First-principles data

[one-shot HSE06 on r²SCAN+rVV10 orbitals and geometries] freestanding (-111)-oriented monoclinic HfO2 (P21/c) thin film with a thickness of 6 cation layers, bare, doped with 1 Zr for Hf per 44 Å² cell, dopants in the outermost cation layer (remark: not checked against measurements): solution energy (taking up monoclinic ZrO2 and giving off monoclinic HfO2) = -0.115 eV per Zr